Simulation summary

[PBEsol+U+D3(BJ)] Ag2CuF4 in Cmce, (001) biaxial strain, ε = +1%: highest spin magnetic moment among all atomic sites = 0.726 Bohr magnetons
[PBEsol] Cd5SSeTe3 in R3m, (0001) biaxial strain, ε = +3%: E(ε) − E(0) = 12.15 meV/atom, direction-averaged in-plane stress σip (positive for tension) = 2.162 GPa
[r²SCAN+D3(BJ)] C6H14O5 in C2, at 3 GPa (remark: doubtful): effective mass of electrons = 3.22 m_e
[r²SCAN] FeCoPt6Ni6 in Cm: net spin moment = 0.81 μB/atom
[r²SCAN] ScMn2Al5 in I4/mmm (remark: doubtful: it includes the strain energy of another functional's geometry): formation enthalpy = -0.39 eV per atom
[TPSS] MgCd2Zn2O5 in C222: effective mass of electrons = 0.14 m_e
[r²SCAN] Pt5PdZn4 in P4/mmm: V/N = 14.4 Å³ per atom
[CHGNet 0.3.0 (machine-learned potential)] Tl2CrFCl3 in Immm: V/N = 26.6 Å³ per atom